Compound & Space group & Case & Theory & Remark & Result \\
\hline
CuNi3Co6 & Amm2, no. 38 & - & HISS & doubtful: the cells may be in different spin or electronic states, so their differences needn't come from the stated change & density of electronic states g(E) within roughly 0.4 eV on either side of the Fermi level 0.198 states/eV per atom; spin polarisation of the electronic states near the Fermi level -1.03 %; largest single-site spin moment (m_max) 2.194 μ_B \\
BiCu6O8 & Fm-3m, no. 225 & - & hybrid DFT (HSE06) & - & density of electronic states g(E) within roughly 0.4 eV on either side of the Fermi level 0.423 states/eV per atom \\
TiZr7N8 & P4/mmm, no. 123 & - & OFR2 & - & density of electronic states g(E) within roughly 0.4 eV on either side of the Fermi level 0.348 states/eV per atom \\
Zn3CuRh4 & I4/mmm, no. 139 & neutral Rh-on-Zn antisite defect (site 2 of 2), simulation box of 32 atoms & DFT-PBEsol & - & density of electronic states g(E) within roughly 0.4 eV on either side of the Fermi level 1.087 states/eV per atom \\
Sn5Ag6 & C2/m, no. 12 & neutral Sn-site vacancy (4-fold site), simulation box of 33 atoms & DFT (r2SCAN) & - & density of electronic states g(E) within roughly 0.4 eV on either side of the Fermi level 0.342 states/eV per atom \\
Ti3S5Te & P3m1, no. 156 & neutral O at an interstitial site, simulation box of 36 atoms & DFT (r2SCAN) & - & density of electronic states g(E) within roughly 0.4 eV on either side of the Fermi level 0.331 states/eV per atom \\
AlPtHf & P-62m, no. 189 & Co replacing Pt (next to 3 Al and 6 Hf), site fraction 1/9 & hybrid DFT (HSE06) & - & density of electronic states g(E) within roughly 0.4 eV on either side of the Fermi level 0.210 states/eV per atom \\
Mo3TiSe6Te2 & Imm2, no. 44 & As replacing Se (next to 3 Mo), site fraction 1/12 & HSE06+D3(BJ) & - & density of electronic states g(E) within roughly 0.4 eV on either side of the Fermi level 0.387 states/eV per atom \\